According to GGA-PBEsol, Sn2SrRb2S4 (C2/m) has an electron effective mass of 0.39 m_e.
According to TASK, RhHfLiGe (F-43m) (remark: doubtful) has an electron effective mass of 0.63 m_e.
At the GLLB-SC level, MgZn5Se2Te4 (P3m1) shows an electron effective mass of 0.14 m_e.
At the GGA-PBEsol level, layered perovskite distrontium titanate (remark: doubtful) shows an electron effective mass of 0.59 m_e.
At the AK13 level, ZnTlI3 (C2/m) shows an electron effective mass of 1.07 m_e.
According to HSE06+D3, C2H7NS (Cc) has an electron effective mass of 1.20 m_e.
According to r²SCAN, Ag3AuHg2O8 (P-1) (+1% uniaxial strain along [100]) has an electron effective mass of 2.62 m_e.
At the optB88-vdW level, ZnPbTe2 (R3m) (ε_biax = -2% in the (0001) plane) shows an electron effective mass of 0.35 m_e.
According to BLYP, Zn3MgSTe3 (Amm2) ([100] axis strained uniaxially by -1%) (remark: doubtful: the differences between the cells may be largely numerical noise or rounding) has an electron effective mass of 0.11 m_e.
According to GFN1-xTB (tight binding), brookite titania (Pbca) (remark: doubtful) has an electron effective mass of 2.82 m_e. In experiments on TiO2 (anatase, I41/amd), the electron mass is 1 m_e (single crystal).
At the rSCAN level, MnY2S4 (Fd-3m) ([001] axis strained uniaxially by +3%) shows an electron effective mass of 0.30 m_e.
At the r²SCAN level, zinc aluminate spinel (Fd-3m) ([110] axis strained uniaxially by +1%) shows an electron effective mass of 0.37 m_e.
At the TASK level, aluminum(II) oxide (Imm2) (ε_biax = -3% in the (010) plane) (remark: doubtful) shows an electron effective mass of 0.56 m_e.
According to r²SCAN, Al3InBP5 (Cm) has an electron effective mass of 0.43 m_e.
According to vdW-DF, Hf2ScLiO6 (R3) has an electron effective mass of 1.88 m_e.
According to DFT-LDA, AlAuSe2 (I-42d) (remark: doubtful: the gap is so narrow that the bands may be inverted) has an electron effective mass of 0.05 m_e.
According to HSE, HfNa2Cs2S4 (C222) has an electron effective mass of 0.48 m_e.
At the GLLB-SC level, Sc2S2Se (Immm) (+4.5% shear strain between [001] and [100]) shows an electron effective mass of 0.49 m_e.
According to GGA-PBEsol, Sr2GaNbO6 (I4/m) (remark: doubtful) has an electron effective mass of 1.44 m_e.
At the r²SCAN level, SiO2 (Cc) shows an electron effective mass of 0.55 m_e. Measurements on SiO2 (amorphous) find an electron mass of 0.5 m_e (film, tunnelling effective mass, thermally grown thin oxide, Fowler-Nordheim tunnelling).
According to HSEsol, AgSbSeS (R3m) has an electron effective mass of 0.20 m_e.
At the DFT-LDA level, ZrSnTi2S8 (P3m1) (remark: doubtful: the gap is so narrow that the bands may be inverted) shows an electron effective mass of 0.73 m_e.
According to rVV10, C6H4F4I2N2 (P-1) (remark: doubtful) has an electron effective mass of 4.62 m_e.
At the rev-vdW-DF2 level, PtSSe (P6_3mc) (at the lattice parameters of HfSSe) shows an electron effective mass of 0.31 m_e.